With r²SCAN+rVV10, we obtain for a sheet of GeBiSbSe4 (remark: doubtful) an E_vac − E_VBM of 4.9 eV.

Calculations on the (110) face of zinc blende Si0.5Ge0.5 (9.8 Å film, hydrogen-capped) with HSEsol yield a calculated bandgap energy of 1.7 eV. As measured, Si0.5Ge0.5 (alloy, amorphous) has an optical gap of 1.43 eV (film, hydrogenated a-Si,Ge:H, about 50 at.% Ge, magnetron sputtered, Tauc plot).

Calculations on Mg2Cd2Zn2SO5 (Cm) with SevenNet-l3i5 (machine-learned potential) yield a B0 of 93 GPa.

With DFT-r2SCAN, we obtain for a neutral Bi vacancy (Vac_Bi) in tetragonal scheelite BiVO4 (I4_1/a) (24-atom cell, from the pure elements) an energy of formation of 7.7 eV.

With DFT-PBE, we obtain for the (110) face of ordered Hf0.5Ti0.5N (P4/mmm) (6.6 Å film) an E_vac − EF of 2.5 eV.

With DFT-r2SCAN, we obtain for Sn replacing Fe (Sn_Fe) in Bi2 Fe1 O6 Sc1 (R3) (1 in 4) (remark: not the ground state) a total spin magnetic moment of the cell of 14 μB and a maximum local spin moment of 3.714 μB.

Calculations on Ti replacing Sc (Ti_Sc) in In1 N3 Sc2 (Immm) (1 in 10) with DFT-PBEsol yield an a-axis lattice constant of 3.203 Å, a lattice parameter b of 4.516 Å, a lattice constant c of 9.576 Å, a doped-site bond distance d_avg, averaged over the 6 nearest neighbours of 2.165 Å and a volume change per atom of -1.065 %.

Calculations on a two-dimensional (2D) nanosheet of Re1 S3 Te1 V1 (Pmn2_1) (1 layer) with SCAN yield a hole conductivity effective mass (directional harmonic mean) of 2.053 m_0.

With AM05, we obtain for neutral interstitial Al (Al_i) in Al2 Ga4 N1 P5 (C2) (36-atom cell, from the pure elements) (remark: doubtful: it includes the strain energy of another functional's geometry) an energy of formation of 2.7 eV.

With MEAM (force field), we obtain for the (100) face of Ni5 Pd2 (C2/m) (8.0 Å film) an E_surf of 1.9 J/m^2.

Calculations on In1 S1 (P6_3/mmc) with PBE+D3(BJ) yield an a-axis lattice constant of 3.876 Å, a lattice constant c of 16.16 Å, a density of 4.640 g/cm³, an average nearest-neighbor distance of 2.531 Å and an average interlayer spacing of 8.080 Å. In experiments on In1 S1 (Pnnm), the density is 5.18 g/cm³.

Calculations on the (010) face of Al1 As2 In2 Sb1 (Imm2) (8.6 Å film) with DFT-HSE06 yield a calculated lowest direct bandgap of 1.419 eV.

With MACE-MPA-0 (machine-learned potential), we obtain for O1 Pb4 S1 Se1 Te1 (P2/m) a V/N of 28 Å³ per atom.

Calculations on the (11-20) face of ordered Sn0.25Ge0.75 (R3m) (4.2 Å film, hydrogen-capped) with DFT-PBEsol yield a CBM depth below vacuum of 3.3 eV.

With HSE06@PBE, we obtain for ordered Zn0.5Hg0.5S0.75Se0.25 (Pmm2) a calculated largest eigenvalue gap in the neighborhood of the Fermi level of 1.166 eV and a calculated energy of the lowest unoccupied state relative to the highest occupied state of 1.166 eV.

With DFT-PBE, we obtain for Ca1 Mg1 O8 Rh4 (F-43m) (remark: doubtful) a relative permittivity εr (electronic contribution, averaged over directions) of 7.069.

Calculations on CoAu3Cu2Sn6 (P-3m1) with DFT-r2SCAN (remark: doubtful: it includes the strain energy of another functional's geometry) yield an enthalpy of formation of 0.0 eV atom⁻¹.

With DFT-r2SCAN, we obtain for a neutral Sr interstitial in SrPd2AsP (I4mm) (25-atom cell, from the pure elements) an energy of formation of 3.3 eV.

Calculations on ordered Zr0.5Ti1.5S3O (Amm2) with r²SCAN+rVV10 yield a hole conductivity effective mass (directional harmonic mean) of 0.370 m_0.

Calculations on the (11-20) face of Br1 Cl1 Cu1 Li1 (P3m1) (3.9 Å film) with DFT-r2SCAN yield an E_vac − E_VBM of 5.2 eV.

Calculations on the (111) face of gamma′-Ni3Al (Pm-3m) (6.1 Å film) with optB88-vdW yield a net magnetization of 0.2 μB per atom.

Calculations on the (10-10) surface of wurtzite ZnSe (P63mc) (3.4 Å film) with DFT (LDA) yield a CBM depth below vacuum of 3.5 eV. Experiment gives ZnSe (F-43m) an electron affinity of 3.9 eV.

With DFT-r2SCAN, we obtain for a neutral Hg vacancy (V_Hg) in ordered Mg0.75Hg0.25O (Cmmm) (32-atom cell) a total spin magnetic moment of the cell of 2 μB and a maximum local spin moment of 0.177 μB.

Calculations on a two-dimensional (2D) nanosheet of ordered MoS0.5SeTe0.5 (P2_1/m) (2 layers) with DFT-PBE yield an average electron effective mass of 0.62 m_0.